According to optB86b-vdW, a parallel bilayer of GaSe-type AlS on H-MoTe2 in AbA AbbA stacking (stacking listed bottom to top, anions in uppercase, layers strained to a common in-plane lattice constant) (remark: not checked against measurements; sensitive to the choice of valence shells) has an energy relative to AbA BccB stacking of 69.24 meV per unit cell and an interlayer spacing between the facing atomic planes of 3.941 Å.
At the r2SCAN+rVV10 level, one He atom in a-HfSiO4 (TS at one cell's bottleneck, 2 Hf/4 Si/6 O ring, center 1.93 Å from nearest undisplaced glass atom, min. contact He–O 2.18 Å) (remark: a learned potential made the glass) shows a Bader charge of He of -0.02 e, a largest displacement of an atom of the glass of 0.26 Å and a strain energy of the glass of 0.13 eV.
At the r2SCAN-D4/SMD//B3LYP-D4 level, the aqueous cleavage of the Hf-O bond of Hf(OH)3-OTi(OH)3 (a cluster model of doped or mixed HfO2) by H2O2 (keeping its O-O bond) (1 M etchant, 3 more waters treated explicitly, bond from the metal to the incoming group forms first) (remark: this method missed its lab check; includes the metal's uptake of water; the metal may hold too few waters; forms with a further bridge, which can be much lower, were left out) shows a Gibbs energy of the product complex relative to the separated reactants (25 °C) of -24.8 kJ/mol.
At the ωB97M-V/SMD//B3LYP-D4 with no outer waters level, the CoCl6³⁻ ion in water solution (S = 0 state in an octahedral environment) (remark: a closed shell was kept, though an open one is lower) shows a HOMO energy of -8.405 eV, a LUMO energy (may be a diffuse state) of -0.007 eV, a continuum solvation energy of -1515.5 kJ/mol and a dipole moment (about the center of mass) of 0.02 D.
At the rev-vdW-DF2 level, the reaction Co(Cp)* → Co* + (Cp)* on Al/Co-terminated CoAl(110) (remark: this method missed its lab check; a much lower path may exist; DFT didn't follow the whole path) shows an activation barrier from the adsorbed reactant of 1.34 eV.
At the RPBE//rev-vdW-DF2 level, CCHCHCCHC(ads) → CCHCHC(ads) + CHC(ads) on Ni(111) (remark: the barrier may be too low, as DFT didn't follow the whole path) shows an activation barrier from the adsorbed reactant of 1.22 eV.
At the optB88-vdW//rev-vdW-DF2 level, *Ru(C2H5)Cl(CO)3 + *H → *RuCl(CO)3 + *C2H6 on Ru(0001) (remark: this method puts whole depositions too far uphill; a ligand is bound by another atom than usual) shows a reaction energy (each species adsorbed separately) of -0.45 eV.
At the transition-state theory on r2SCAN+rVV10 level, one CH4 molecule in organosilicate glass (SiCOH) with CH3/Si = 1/3 (Si30C10O55H30 model) (in the limiting constriction of one cell, whose centre lies 1.27 Å from the nearest atom of the undistorted network, shortest contact 2.01 Å for H···H) (remark: not checked against measurements; the glass is a bond-switching model; uncertain by an order of magnitude or more; a real film may be far more permeable) shows a log10 of the permeability in mol/(m s Pa) (that cell's, dilute gas, 25 °C) of -23.7, a log10 of the permeability in mol/(m s Pa) (that cell's, dilute gas, 200 °C) of -20.3 and a log10 of the permeability in mol/(m s Pa) (that cell's, dilute gas, 400 °C) of -18.4.
At the r2SCAN meta-GGA level, an O atom (bonded to 3 Ga; 3.98 Å from the defect) at an O vacancy (charge 0; the missing O was bonded to 3 Ga; nearest metals Ga at 1.5 Å, Ga at 1.7 Å, Ga at 2.0 Å, Ga at 2.8 Å and Ga at 3.1 Å) in amorphous Ga2O3 (remark: such values missed their lab check; a learned potential made the glass) shows a quadrupole coupling C_Q of ¹⁷O of 4.57 MHz and a field-gradient asymmetry η of 0.56.
According to r2SCAN+rVV10, P21/c HfO2 with 6.25% of the cations replaced by Sc, charge-balanced by O vacancies at 1.56% site concentration (epitaxial constraint: polar phase (001), biaxial strain -3%, orientation of lowest energy for this phase, 1 SQS, Hf30Sc2O63) has a mean Born effective charge of Sc of 3.90 e, a mean Born effective charge of Hf of 5.13 e and a mean Born effective charge of O of -2.56 e.
According to LAK on r2SCAN geometries, an O atom (bonded to 3 In at 2.09 to 2.13 Å) in amorphous In-Zn-O with In:Zn = 5:1 (melt-quench model no. 1, without defects) (remark: such values missed their lab check; a learned potential made the glass) has a quadrupole coupling C_Q of ¹⁷O of 4.77 MHz.
At the HSE06 ΔSCF level, an As atom (bonded to 2 Ga at 2.46 Å and 1 In at 2.67 Å; 2.5 Å from the defect's centre; 0.5 Å into the In0.5Ga0.5As from the interface) at a Ga dangling bond (backed by three As) (charge +1; 1.3 Å into the In0.5Ga0.5As from the interface) in a stack of Al2O3 on (110) In0.5Ga0.5As (remark: atoms' shifts narrowly missed their lab check; one small model of the interface; the alloy is an ordered stand-in) shows a core-level As 3d binding-energy shift (relative to the mean line inside the In0.5Ga0.5As without the defect) of 0.26 eV.